First-principles data

Q: What does optB88-vdW//rev-vdW-DF2 give for SiCl<sub>3</sub>N(CH<sub>3</sub>)<sub>2</sub> on Si-terminated TaSi<sub>2</sub>(10-12) (remark: the same calculation in rev-vdW-DF2 missed its lab check)?
A: The E<sub>ads</sub> (negative if bound) is -0.85 eV and the ΔE<sub>f</sub> (references: CH<sub>4</sub>(g), NH<sub>3</sub>(g), SiH<sub>4</sub>(g), HCl(g), H<sub>2</sub>(g)) is -2.06 eV.

Q: What does ωB97M-V//r²SCAN+rVV10 give for SiCl<sub>4</sub> on a Ge(100)-(2×1) slab whose dimers each hold one OH and one H, with all OH on the same side of the row (0.78 intact molecules per nm²) (remark: not checked against measurements; at best metastable, as a reacted form is lower in r2SCAN+rVV10)?
A: The adsorption energy E<sub>ads</sub> (negative = exothermic) is -0.59 eV.

Q: What does RPBE//rev-vdW-DF2 give for CH<sub>3</sub> on CH<sub>3</sub>-precovered Mo(110) (precoverage 5.3 nm⁻²) (A = 1.12 nm²) (remark: the same calculation in rev-vdW-DF2 missed its lab check on clean surfaces)?
A: The E<sub>ads</sub> (negative if bound) is -1.32 eV and the weakening of adsorption relative to the clean surface (positive if weaker) is 0.73 eV.

Q: What does RPA@PBEsol//r²SCAN+rVV10 give for adsorbed CO on the Si<sub>0.5</sub>Ge<sub>0.5</sub>(100)-2×1 surface with singly H-terminated dimers (one H per dimer atom) (0.82 intact molecules per nm²) (remark: not checked against measurements; one random arrangement of the alloy; at best metastable, as a reacted form is lower in r2SCAN+rVV10)?
A: The adsorption energy E<sub>ads</sub> (negative = exothermic) is -0.07 eV.

Q: What does ωB97M-V//r²SCAN+rVV10 give for H2O adsorbed on hydroxylated monoclinic HfO2(-111), with 2.3 terminal OH, 2.3 bridging OH and 2.3 H2O per nm² (0.76 intact molecules per nm²) (remark: not checked against measurements)?
A: The adsorption energy E<sub>ads</sub> (negative = exothermic) is -1.03 eV.

Q: What does rev-vdW-DF2 give for a RuF₃ adsorbate on Al-terminated RuAl(100) bearing 7.4 C atoms nm⁻² (1.07 nm² cell) (remark: this method missed its lab check on clean surfaces; the surface itself rearranges; the layer rearranges into a lower form than its reference; the layer has a lower arrangement that the search missed; the search may have missed a lower arrangement of the layer)?
A: The E<sub>ads</sub> (negative if bound) is -6.73 eV.

Q: What does r²SCAN+rVV10 give for HF adsorbate on non-crystalline SiO<sub>2</sub> with an areal density of 4.1 OH groups per nm² (0.69 intact molecules per nm²) (remark: this method missed its lab check; one small patch, and a learned potential made the glass; the surface is metastable, as it has a lower form)?
A: The adsorption energy E<sub>ads</sub> (negative = exothermic) is -0.73 eV.

Q: What does vdW-DF2 give for CH<sub>4</sub> on Ir(111) precovered with 0.25 ML O in fcc sites, (2×2) cell (0.98 intact molecules per nm²) (remark: not checked against measurements)?
A: The adsorption energy E<sub>ads</sub> (negative = exothermic) is -0.18 eV.

Q: What does HSE06-D3//r²SCAN+rVV10 give for NEt3 adsorbed on Si(100)-(2×1), with one Cl on each dimer atom (0.85 intact molecules per nm²) (remark: not checked against measurements)?
A: The adsorption energy E<sub>ads</sub> (negative = exothermic) is -0.43 eV.

Task: estimate the ωB97M-V//r²SCAN+rVV10 result for BCl<sub>2</sub> on the hydroxylated (0001) face of alpha-phase Al<sub>2</sub>O<sub>3</sub> bearing 15.3 bridging OH nm⁻² (0.73 intact molecules per nm²) (remark: not checked against measurements).
Answer: adsorption energy E<sub>ads</sub> (negative = exothermic) -1.68 eV

Task: estimate the r²SCAN+rVV10 result for O2 adsorbed on θ-TaN(0001), with a full layer of NH in the places of the next N (coverage 1.12 per nm², intact) (remark: not checked against measurements; the program warned about an electronic state; an idealized termination).
Answer: adsorption energy E<sub>ads</sub> (negative = exothermic) -0.34 eV

Q: What does RPBE//rev-vdW-DF2 give for PF<sub>3</sub> on the (0001) surface of ruthenium precovered with 3.8 nitrogen atoms per nm² (A = 1.59 nm²) (remark: the same calculation in rev-vdW-DF2 missed its lab check on clean surfaces)?
A: The E<sub>ads</sub> (negative if bound) is -0.97 eV.